Simulation summary

Task: estimate the r2SCAN result for an O atom (bonded to 1 In, 1 Ga and 1 Zn; 3.14 Å from the defect) at interstitial H (charge +1; as a hydroxyl; nearest metals Zn at 2.4 Å, Ga at 2.5 Å, Ga at 2.5 Å, In at 2.6 Å and In at 3.0 Å) in reduced-density amorphous InGaZnO$_{4}$ (ρ = 5.53 g cm⁻³) (remark: not checked against measurements; a learned potential made the glass; without the cell's charged background, about 0.2 eV higher per unit of positive charge; with the core hole its sign may differ).
Answer: O 1s binding energy shift without final-state effects, relative to the O average in the defect-free film -0.09 eV and initial-state O 1s core-level binding energy shift relative to the same atom in the defect-free structure 0.16 eV

Task: estimate the r2SCAN result for an O atom (bonded to 2 In, 1 Ga and 1 Zn; 2.98 Å from the defect) at interstitial H (charge +1; as a hydroxyl; nearest metals In at 2.6 Å, In at 2.7 Å, Ga at 2.9 Å, In at 3.0 Å and Ga at 3.1 Å) in amorphous phase of In-Ga-Zn-O with 3:1:2 cation stoichiometry (remark: not checked against measurements; a learned potential made the glass; without the cell's charged background, about 0.2 eV higher per unit of positive charge; with the core hole its sign may differ).
Answer: O 1s binding energy shift without final-state effects, relative to the O average in the defect-free film -0.23 eV and initial-state O 1s core-level binding energy shift relative to the same atom in the defect-free structure 0.21 eV

Task: estimate the r2SCAN result for an O atom (bonded to 3 In and 1 Zn; 3.90 Å from the defect) at interstitial H (charge -1; as H on metal; nearest metals In at 1.8 Å, In at 2.0 Å, In at 2.9 Å, In at 2.9 Å and In at 3.0 Å) in indium zinc oxide (amorphous, 1 In per 1 Zn) (remark: not checked against measurements; a learned potential made the glass; usually not the lowest form at this charge; without the cell's charged background, about 0.2 eV higher per unit of positive charge; with the core hole its sign may differ).
Answer: O 1s binding energy shift without final-state effects, relative to the O average in the defect-free film 0.12 eV and initial-state O 1s core-level binding energy shift relative to the same atom in the defect-free structure -0.01 eV

Q: What does r2SCAN give for an O atom (neighbours Ga at 1.84 Å (which has 4 O), Zn at 2.09 Å (4 O), In at 2.23 Å (6 O), In at 2.30 Å (6 O)) in amorphous phase of In-Ga-Zn-O with 2:1:2 cation stoichiometry (pristine structure from quench run 4) (remark: not checked against measurements; a learned potential made the glass)?
A: The O 1s binding energy shift without final-state effects, relative to the O average in the defect-free film is 0.07 eV.

Q: What does r2SCAN give for an O atom (bonded to 4 In; 3.12 Å from the defect) at interstitial H (charge +1; as a hydroxyl; nearest metals Ga at 2.3 Å, In at 2.6 Å, In at 2.8 Å, In at 3.0 Å and In at 3.0 Å) in indium gallium oxide (amorphous, 3 In per 1 Ga) (remark: not checked against measurements; a learned potential made the glass; without the cell's charged background, about 0.2 eV higher per unit of positive charge; with the core hole its sign may differ)?
A: The O 1s binding energy shift without final-state effects, relative to the O average in the defect-free film is -0.11 eV and the initial-state O 1s core-level binding energy shift relative to the same atom in the defect-free structure is 0.04 eV.

Task: estimate the r2SCAN result for an O atom (bonded to 2 In and 1 Zn; 2.74 Å from the defect) at an O vacancy (charge 0; the missing O was bonded to 1 In, 1 Ga and 1 Zn; nearest metals Zn at 1.7 Å, In at 2.0 Å, Ga at 2.6 Å, Zn at 3.2 Å and Ga at 3.6 Å) in amorphous phase of In-Ga-Zn-O with 1:3:2 cation stoichiometry (remark: not checked against measurements; a learned potential made the glass; with the core hole its sign may differ).
Answer: O 1s binding energy shift without final-state effects, relative to the O average in the defect-free film -0.69 eV and initial-state O 1s core-level binding energy shift relative to the same atom in the defect-free structure -0.15 eV

Q: What does r2SCAN give for an O atom (bonded to 1 Ga and 2 Zn; 3.24 Å from the defect) at an O vacancy holding one H (charge +1; as H on metal; the missing O was bonded to 1 In, 1 Ga and 1 Zn; nearest metals Ga at 1.8 Å, In at 2.3 Å, Zn at 2.6 Å, Ga at 3.3 Å and Zn at 3.5 Å) in amorphous phase of In-Ga-Zn-O with 2:1:1 cation stoichiometry (remark: not checked against measurements; a learned potential made the glass; without the cell's charged background, about 0.2 eV higher per unit of positive charge; with the core hole its sign may differ)?
A: The O 1s binding energy shift without final-state effects, relative to the O average in the defect-free film is -0.11 eV and the initial-state O 1s core-level binding energy shift relative to the same atom in the defect-free structure is 0.22 eV.

Task: estimate the r2SCAN result for an O atom (bonded to 2 In, 1 Ga and 1 Zn; 3.47 Å from the defect) at an O vacancy holding one H (charge -1; as H on metal; the missing O was bonded to 2 In, 1 Ga and 1 Zn; nearest metals Ga at 2.0 Å, In at 2.2 Å, In at 2.2 Å, Zn at 2.3 Å and In at 3.4 Å) in amorphous phase of In-Ga-Zn-O with 5:1:3 cation stoichiometry (remark: not checked against measurements; a learned potential made the glass; it may ionize in a larger cell; metals trap two of the electrons, and in HSE06 such forms are almost never as stable as charge +1; without the cell's charged background, about 0.2 eV higher per unit of positive charge; with the core hole its sign may differ).
Answer: O 1s binding energy shift without final-state effects, relative to the O average in the defect-free film 0.23 eV and initial-state O 1s core-level binding energy shift relative to the same atom in the defect-free structure -0.41 eV

Task: estimate the r2SCAN result for an O atom (bonded to 1 In, 1 Ga and 2 Zn; 3.91 Å from the defect) at an O vacancy holding two H (charge +2; as one H on metal and a hydroxyl; the missing O was bonded to 1 In and 3 Zn; nearest metals Zn at 2.0 Å, Zn at 2.0 Å, In at 2.1 Å, Zn at 2.4 Å and Zn at 3.6 Å) in amorphous phase of In-Ga-Zn-O with 1:1:2 cation stoichiometry (remark: not checked against measurements; a learned potential made the glass; without the cell's charged background, about 0.2 eV higher per unit of positive charge; with the core hole its sign may differ).
Answer: O 1s binding energy shift without final-state effects, relative to the O average in the defect-free film 0.23 eV and initial-state O 1s core-level binding energy shift relative to the same atom in the defect-free structure 0.11 eV

Q: What does r2SCAN give for an O atom (bonded to 2 Ga and 1 Zn; 3.17 Å from the defect) at interstitial H (charge +1; as a hydroxyl; nearest metals Ga at 2.3 Å, Ga at 2.4 Å, Zn at 2.4 Å, Ga at 2.7 Å and Ga at 2.8 Å) in amorphous Ga-Zn oxide (Ga:Zn = 5:1) (remark: not checked against measurements; a learned potential made the glass; without the cell's charged background, about 0.2 eV higher per unit of positive charge; with the core hole its sign may differ)?
A: The O 1s binding energy shift without final-state effects, relative to the O average in the defect-free film is 0.20 eV and the initial-state O 1s core-level binding energy shift relative to the same atom in the defect-free structure is 0.29 eV.

Q: What does r2SCAN give for an O atom (bonded to 3 Ga; 2.88 Å from the defect) at an O vacancy (charge 0; the missing O was bonded to 1 In and 2 Ga; nearest metals Ga at 1.7 Å, Ga at 1.7 Å, In at 2.5 Å, In at 2.9 Å and Ga at 3.2 Å) in indium gallium oxide (amorphous, 1 In per 1 Ga) (remark: not checked against measurements; a learned potential made the glass; with the core hole its sign may differ)?
A: The O 1s binding energy shift without final-state effects, relative to the O average in the defect-free film is -0.62 eV and the initial-state O 1s core-level binding energy shift relative to the same atom in the defect-free structure is -0.04 eV.

Task: estimate the r2SCAN result for an O atom (bonded to 1 In and 3 Zn; 3.61 Å from the defect) at an O vacancy holding two H (charge +2; as one H on metal and a hydroxyl; the missing O was bonded to 1 In and 3 Zn; nearest metals Zn at 1.9 Å, Zn at 2.2 Å, In at 2.3 Å, Zn at 2.8 Å and Zn at 3.1 Å) in indium zinc oxide (amorphous, 1 In per 5 Zn) (remark: not checked against measurements; a learned potential made the glass; without the cell's charged background, about 0.2 eV higher per unit of positive charge; with the core hole its sign may differ).
Answer: O 1s binding energy shift without final-state effects, relative to the O average in the defect-free film 0.13 eV and initial-state O 1s core-level binding energy shift relative to the same atom in the defect-free structure 0.00 eV